Simulation summary

r2SCAN's bands with HSE06's correction to the gap (with spin-orbit coupling) gives MgSb2 (I4122) (temperature: 600, carriers: electrons, doping: 19) a calculated band gap with SOC of 1.30 eV.
r2SCAN+U gives Bi4MnFe3O12 (P1) a calculated band gap with SOC of 1.43 eV.
HSE06 hybrid DFT predicts that Cd8Te7Se (F-43m) has a calculated band gap with SOC of 1.10 eV.
HSE06 hybrid DFT gives ZnHgCa14O16 (P4/mmm) a calculated band gap with SOC of 2.72 eV, a ρ of 4.14 g/cc and an energy relative to competing phases of 46 meV/atom.